Be2I8Mn in C2/m, monoclinic | HSE06 | largest magnitude of the magnetisation integrated over one Mn-centred atomic sphere: 4.25 Bohr magnetons | largest magnitude of the magnetisation integrated over one I-centred atomic sphere: 0.12 Bohr magnetons
BeLuRbS3 in Cmcm, orthorhombic | r²SCAN | Bader partial charge averaged over Rb sites: 0.84 e | Bader partial charge averaged over Lu sites: 1.99 e | Bader partial charge averaged over Be sites: 1.67 e | Bader partial charge averaged over S sites: -1.50 e
MoSiV2 in Ama2, orthorhombic | r²SCAN | formation energy: -0.52 eV atom⁻¹
AgCmTe2 in P-42_1m, tetragonal | r2SCAN+rVV10 shifted to the HSE06 gap | refractive index for 589 nm light polarised normal to the c axis: 4.04 | refractive index along the c axis at 589 nm: 3.94
MgSn2Y2 in P4/mbm, tetragonal | r²SCAN | mean Y Bader volume: 18.8 Å^3 | mean Mg Bader volume: 12.8 Å^3 | mean Sn Bader volume: 40.9 Å^3
AuBr2Tl in C2/m, monoclinic | r2SCAN+rVV10 | electron DOS effective mass: 0.84 m0 | electron effective density of states (Nc) at room temperature: 1.9e+19 cm^-3 | energy separation between the two lowest conduction bands: 1.49 eV | mh: 0.82 m0 | hole DOS effective mass: 1.5 m0 | effective DOS Nv (T = 300 K): 4.8e+19 cm^-3
fergusonite-type neodymium tantalate | r²SCAN (remark: 4f levels left out) | hydrostatic pressure coefficient of the energy gap: -2.3 meV/GPa | theoretical volumetric deformation potential of the energy gap: 0.33 eV | theoretical rate of change of the minimum vertical gap with the natural logarithm of volume: 0.81 eV | bulk modulus −V(∂P/∂V): 146 GPa
Ag2Mg5Sc5 in C2/m, monoclinic | r²SCAN | cell volume per atom: 22.5 Å³ per atom